First-principles data

When the complex formed by In incorporated on the Zn sublattice and Sn incorporated on the Zn sublattice in ZnO (zinc oxide) is calculated with r²SCAN, the energy of the lowest-lying structure found with net charge +3 and pair distance 4.56 Å, referenced to the closest pair is -0.28 eV. When the complex formed by Al incorporated on the Hf sublattice and Ta incorporated on the Hf sublattice in monoclinic HfO2 in P21/c is calculated with r²SCAN, the energy of the lowest-lying structure found with net charge 0 and pair distance 4.54 Å, referenced to the closest pair is 0.23 eV. When the complex formed by C incorporated on the S sublattice and O incorporated on the S sublattice in 2H-WS2 is calculated with r²SCAN, the energy of the lowest-lying structure found with net charge -2 and pair distance 4.44 Å, referenced to the closest pair is -0.08 eV and the energy of the lowest-lying structure found with net charge -2 and pair distance 4.74 Å, referenced to the closest pair is -0.01 eV. We ran r²SCAN on Ca on Zr's site next to Ca on Zr's site in monoclinic ZrO2 in P21/c and found that its energy of the lowest-lying structure found with net charge -4 and pair distance 4.56 Å, referenced to the closest pair is -0.19 eV. When the complex formed by B incorporated on the Ge sublattice and B incorporated on the Si sublattice in zincblende Si0.5Ge0.5 (ordered alloy) is calculated with r²SCAN, the energy of the lowest-lying structure found with net charge -2 and pair distance 4.6 Å, referenced to the closest pair is -0.64 eV. We ran r²SCAN on C on As's site next to Te on As's site in zinc-blende AlAs in F-43m and found that its energy of the lowest-lying structure found with net charge 0 and pair distance 5.68 Å, referenced to the closest pair is 0.11 eV. We ran r²SCAN on Bi on Ge's site next to Bi on Ge's site in diamond-cubic Ge in Fd-3m and found that its energy of the lowest-lying structure found with net charge +2 and pair distance 4.01 Å, referenced to the closest pair is -0.09 eV, its energy of the lowest-lying structure found with net charge +2 and pair distance 4.71 Å, referenced to the closest pair is -0.15 eV and its energy of the lowest-lying structure found with net charge +2 and pair distance 5.68 Å, referenced to the closest pair is -0.17 eV. When Si on C's site next to vanadium (V, which isn't a vacancy) on Si's site in 4H-SiC in P63mc is calculated with r²SCAN, the energy of the lowest-lying structure found with net charge +1 and pair distance 3.15 Å, referenced to the closest pair is 0.72 eV, the energy of the lowest-lying structure found with net charge +1 and pair distance 3.61 Å, referenced to the closest pair is 0.99 eV and the energy of the lowest-lying structure found with net charge +1 and pair distance 4.4 Å, referenced to the closest pair is 0.95 eV. When the complex formed by C incorporated on the O sublattice and Hf incorporated on the Ga sublattice in β-Ga2O3 is calculated with r²SCAN, the energy of the lowest-lying structure found with net charge -1 and pair distance 3.64 Å, referenced to the closest pair is -0.25 eV. We ran r²SCAN on Si on Sc's site next to a vacancy of Sc in cubic Sc2O3 in Ia-3 and found that its energy of the lowest-lying structure found with net charge -2 and pair distance 4.92 Å, referenced to the closest pair is 0.60 eV and its energy of the lowest-lying structure found with net charge -2 and pair distance 4.97 Å, referenced to the closest pair is 0.62 eV. We ran r²SCAN on the complex formed by Al incorporated on the Si sublattice and O incorporated on the N sublattice in beta-Si3N4 in P63/m and found that its energy of the lowest-lying structure found with net charge 0 and pair distance 3.38 Å, referenced to the closest pair is 0.82 eV and its energy of the lowest-lying structure found with net charge 0 and pair distance 3.91 Å, referenced to the closest pair is 0.81 eV. We ran r²SCAN on the complex formed by Ge incorporated on the Y sublattice and Zr incorporated on the Y sublattice in C-type Y2O3 and found that its energy of the lowest-lying structure found with net charge +2 and pair distance 5.31 Å, referenced to the closest pair is 0.12 eV and its energy of the lowest-lying structure found with net charge +2 and pair distance 5.35 Å, referenced to the closest pair is 0.08 eV. We ran r²SCAN on B on Ga's site next to Cu on Ga's site in zinc-blende GaAs in F-43m and found that its energy of the lowest-lying structure found with net charge -2 and pair distance 5.67 Å, referenced to the closest pair is 0.03 eV. We ran r²SCAN on the complex formed by Li incorporated on the Al sublattice and Sc incorporated on the Al sublattice in AlN (aluminum nitride) and found that its energy of the lowest-lying structure found with net charge -2 and pair distance 4.37 Å, referenced to the closest pair is 0.11 eV. When the complex formed by a substitutional Al impurity and a substitutional B impurity in cubic diamond (C) is calculated with r²SCAN, the energy of the lowest-lying structure found with net charge -2 and pair distance 2.52 Å, referenced to the closest pair is -2.36 eV, the energy of the lowest-lying structure found with net charge -2 and pair distance 2.95 Å, referenced to the closest pair is -2.49 eV and the energy of the lowest-lying structure found with net charge -2 and pair distance 3.56 Å, referenced to the closest pair is -2.51 eV. When the complex formed by C incorporated on the N sublattice and S incorporated on the N sublattice in GaN (gallium nitride) is calculated with r²SCAN, the energy of the lowest-lying structure found with net charge 0 and pair distance 4.5 Å, referenced to the closest pair is 0.11 eV.